Task: estimate the optB86b-vdW result for tetragonal Nb₂Ru₃Al (P4/mmm, No. 123).
Answer: density of states N(E) averaged over approximately EF ± 0.2 eV 0.873 states/eV per atom

Q: What does r2SCAN give for the monoclinic Fe₅Rh (100) surface (C2/m, No. 12) (8.6 Å slab)?
A: The surface energy γ is 2.5 J/m².

Task: estimate the PET-OMAD-S (machine-learned potential) result for hexagonal Zr₃IrRh₂Zn₃ (P6̄2m, No. 189) (remark: without LO-TO splitting).
Answer: top zone-centre optical mode 231 cm^-1

Task: estimate the r2SCAN result for monoclinic LiCrGe₂O₆ (C2/c, No. 15).
Answer: calculated VBM–CBM gap 2.7 eV

Task: estimate the PBEsol result for a neutral Cu interstitial in Ba3Hf2VO9 (P-3m1) (30-atom cell, from the pure elements) (remark: doubtful).
Answer: energy of formation 4.3 eV

Q: What does PBEsol+DMFT give for α-MoB2 (P6/mmm)?
A: The long-time d-shell moment in the paramagnet (maximum over sites) is 0.154 Bohr magnetons and the largest instantaneous d-shell magnetic moment is 1.749 Bohr magnetons.

Q: What does PBEsol give for the CsCl-type thorium monoantimonide (110) surface (8.1 Å slab)?
A: The density of states N(E) averaged over approximately EF ± 0.2 eV is 0.991 states/eV per atom.

Task: estimate the PBEsol result for the (110) surface of SnPtO4 (I41md) (4.6 Å film).
Answer: conduction band minimum below the vacuum level 6.0 eV